First-principles data

trigonal zirconium hafnium aluminum carbide (Zr3Hf2AlC2) in P3m1 was studied in DFT-PBEsol, where its lowest zone-centre optic mode frequency (negative when imaginary) equals 45.42 cm⁻¹, its e-ph resistivity at room temperature (I ∥ ab) equals 28.76 micro-ohm cm, its ρc (phonon-limited, 300 K) equals 234.8 micro-ohm cm, its electron-phonon mass enhancement parameter λ equals 0.377 and its mean free path le of conduction electrons at room temperature equals 6.835 nm. Within DFT-PBEsol, cubic Nb-Ir-Pb compound NbIrPb in F-43m is found to have a lowest zone-centre optic mode frequency (negative when imaginary) of 158.2 cm⁻¹ and an extraordinary minus ordinary refractive index of 0.000. orthorhombic rubidium indium selenide (RbInSe) in Cmcm (+2% axial strain along [010] at fixed cross-section) was studied in DFT-PBEsol, where its lowest zone-centre optic mode frequency (negative when imaginary) equals 42.43 cm⁻¹. rhombohedral Na3WO3F3 in R3 was studied in AM05, where its lowest zone-centre optic mode frequency (negative when imaginary) equals 114.7 cm⁻¹. Within vdW-DF3-opt1, cubic gold zinc germanide (AuZnGe) in F-43m is found to have a lowest zone-centre optic mode frequency (negative when imaginary) of 133.0 cm⁻¹. monoclinic strontium hafnium platinum oxide (Sr2HfPtO6) in C2/m (+3% isotropic strain within the (001) plane) was studied in DFT-PBEsol, where its lowest zone-centre optic mode frequency (negative when imaginary) equals 24.68 cm⁻¹, its one-third of the trace of the high-frequency dielectric tensor equals 5.701 and its long-wavelength refractive index n∞ averaged over polarisation directions equals 2.388. rhombohedral Ru-Co-Ni compound RuCo2Ni2 in R-3m (-0.8% isotropic strain within the (0001) plane) was studied in DFT (r2SCAN), where its lowest zone-centre optic mode frequency (negative when imaginary) equals 81.98 cm⁻¹. Within vdW-DF3-opt2, BaPdZn2Si in I4mm is found to have a lowest zone-centre optic mode frequency (negative when imaginary) of 77.06 cm⁻¹.